First-principles data

| crystal | system | method | remark | result |
|---|---|---|---|---|
| TiN(111), with a full layer of O in the places of the next N, and H on one O in three, carrying the product of O-H* + Mo(MeCp)(CO)2(NO) → O-Mo(CO)2(NO)* + MeCpH | reaction Mo(CO)2(NO)* + H2 → Mo(CO)(NO)(H2)* + CO, 0.93 nm² cell, gas at 10 Pa | transition-state theory on rev-vdW-DF2//r2SCAN+rVV10 | not checked against measurements; a higher saddle may lie on the way | log10(net TOF / s⁻¹) at 150 °C, without competing reactions -15.9; log10(net TOF / s⁻¹) at 250 °C, without competing reactions -12.3; log10(net TOF / s⁻¹) at 350 °C, without competing reactions -9.9; log10(net TOF / s⁻¹) at 450 °C, without competing reactions -8.1 |
| bare ruthenium(101̄0) | reaction Hf(NMe2)4 → C8H23HfN4* + H* (by C-H scission; Hf(NMe2)4 = tetrakis(dimethylamido)hafnium) at a full inhibitor layer of (dimethylamino)trimethylsilane (bound by SiMe3(NMe2) → SiC5H14N* + ½ H2; 2.2 per nm²), lateral cell area: 0.92 nm² | r2SCAN+rVV10 | its electronic state is in doubt; r2SCAN+rVV10's magnetism here may be an artefact | C–H distance between the reacting atoms in the transition state 1.67 Å; H–Ru distance between the reacting atoms in the transition state 2.11 Å; C–Ru distance between the reacting atoms in the transition state 2.40 Å |
| monoclinic HfO₂(001) after amination to coverages of 3.8 nm⁻² bridging NH₂ and 3.8 nm⁻² bridging OH | reaction N-H* + Ru(tmm)(CO)3 → N-Ru(CO)3(tmm·H)* (Ru(tmm)(CO)3 = tricarbonyl(trimethylenemethane)ruthenium), lateral cell area: 1.06 nm² | ωB97M-V//r2SCAN+rVV10 | r2SCAN+rVV10 missed its lab check on barriers; the slab has a lower form | E_TS − E(separated reactants) 1.08 eV |
| W(110) with a (2×1) array of threefold-coordinated O adatoms at a coverage of 0.5 ML | reaction Ru(EtCp)2 → C14H17Ru* + H* (by C-H scission, on the surface's metal atoms; Ru(EtCp)2 = bis(ethylcyclopentadienyl)ruthenium) at a full inhibitor layer of (dimethylamino)trimethylsilane (bound by SiMe3(NMe2) → SiC3H9* + C2H6N*; 1.2 per nm²), lateral cell area: 1.70 nm² | r2SCAN+rVV10 | not checked against measurements | E_TS − E(separated reactants) 0.36 eV; ΔE‡ (from the adsorbed state) 1.45 eV; TS energy on the inhibited surface relative to that on the uninhibited surface, each at its best site 0.85 eV; ΔE_rxn (separated reactants → adsorbed products) -0.45 eV |